r2SCAN+rVV10 run on rock-salt zirconium monoarsenide finished: magnetic moment per atom = 0.0 μB per atom
DFT-r2SCAN run on ScV2Al20 in #227 finished: magnetic moment per atom = 0.0 μB per atom
DFT-r2SCAN run on MgCu in #221 finished: magnetic moment per atom = 0.0 μB per atom
DFT-r2SCAN run on TlAsTeO6 in #149 finished: magnetic moment per atom = 0.0 μB per atom
DFT-PBE run on CeRh2Si2 in #139 finished: magnetic moment per atom = 0.1 μB per atom
r2SCAN+rVV10 run on SrPd3S4 in Pm-3n finished: magnetic moment per atom = 0.0 μB per atom
DFT-r2SCAN run on CsPt4P in #123 finished: magnetic moment per atom = 0.0 μB per atom
DFT-r2SCAN run on Li3MgAlTe4 in #62 finished: magnetic moment per atom = 0.0 μB per atom
r2SCAN+D4 run on β-hafnium nitride bromide in #166 finished: magnetic moment per atom = 0.0 μB per atom
DFT-r2SCAN run on La3InC in #221 finished: magnetic moment per atom = 0.0 μB per atom
DFT-r2SCAN run on ordered W0.8Mo0.2C in #5 finished: magnetic moment per atom = 0.0 μB per atom
r2SCAN+rVV10 run on iodosyl sulfate (SI2O6) in #15 finished: magnetic moment per atom = 0.0 μB per atom